First-principles data

We ran r2SCAN meta-GGA on the Cu-F pair (Cu on Mo's site and F off-centre on a vacant Mo site) in Mo in Im-3m (108-site supercell) and found that its Cu–F separation in the most stable configuration found is 2.58 Å.